{"formula": "substitutional Cl at the O site in low-density amorphous InGaZnO4 (ρ = 5.24 g/cm³)", "case": "on a threefold-coordinated O site with Ga (1.81, 1.86 Å) and Zn (2.00 Å) neighbors in the pristine host", "xc": "HSE06 (relaxed in HSE06)", "remark": "a learned potential made the glass; not checked against measurements; one site in one model", "reaction energy of filling the O vacancy (negative if favourable) (from ½Cl2, charge 0 when empty and +1 when filled, Fermi level at the conduction band minimum) [eV]": -1.69, "reaction energy of filling the O vacancy (negative if favourable) (from ½Cl2, charge +2 when empty and +1 when filled, Fermi level at the conduction band minimum) [eV]": -2.99}